formula; space group; case; theory; smallest-magnitude principal value of the ¹⁴N hyperfine tensor [MHz]; intermediate-magnitude principal value of the ¹⁴N hyperfine tensor [MHz]; ¹⁴N hyperfine A-tensor eigenvalue with the largest absolute value [MHz]; core polarisation term of the ¹⁴N isotropic HFCC [MHz]
wurtzite AlN; P6₃mc; nearest-neighbor V_Al–Ge_Al pair, charge +1, spin 3/2, about Cs symmetry, nucleus: N with 3 Al at 1.88 to 1.89 Å, with the most spin, mean of 2 alike; HSE; -2.84; -2.86; 34.3; -12.3